c-BN, complex formed by a C dopant on a B site and a S dopant on a N site (C_B–S_N), charge +1, spin 1/2, about C3v symmetry, nucleus: N with 4 B at 1.54 to 1.56 Å, 3.68 Å from the atom with the most spin, mean of 3 alike; r2SCAN on HSE06 geometries; quadrupole coupling eQVzz/h of ¹⁴N: -0.14 MHz; net spin on the atom (in its Voronoi cell): 0.005 electrons